{"compound": "GaSc2Y2N5", "space_group": "R3m, no. 160", "system": "scandium-site manganese (site 2 of 2), 1 out of 6", "method": "PET-OMat-S (machine-learned potential)", "substitution energy [eV]": 4.06}
{"compound": "Sn2Zn2As3Sb", "space_group": "C2, no. 5", "system": "zinc-site cadmium, 1 out of 8", "method": "HSE06", "remark": "doubtful: it includes the strain energy of another functional's geometry", "substitution energy [eV]": 0.32}